DFT results

Q: What does DFT-HSE06 give for AuRb [Pm-3m]?
A: The calculated E_g is 0.16 eV.

Q: What does r2SCANh give for Al7Ag16TlB8Se32 [P-4]?
A: The average volume per atom is 22.0 Å³/atom.

Task: estimate the r2SCAN+rVV10 result for Pb3Se2S [Pmmn].
Answer: bulk modulus 56 GPa

Q: What does DFT-r2SCAN give for Bi2Sr3O [Pbam]?
A: The E_f is -1.61 eV per atom.

Task: estimate the DFT-r2SCAN result for Al3ThLa12N6 [P4/mmm].
Answer: calculated E_g 0.00 eV

Q: What does r2SCAN+U+rVV10 give for FeNO3F [Pna21]?
A: The D_calc is 2.93 g/cm3.

Q: What does DFT-r2SCAN give for AlAc2La2N3 [I4mm]?
A: The net spin moment is 0.00 μB/atom.

Task: estimate the DFT-r2SCAN result for MnTiN2 [I41/amd].
Answer: calculated E_g 0.00 eV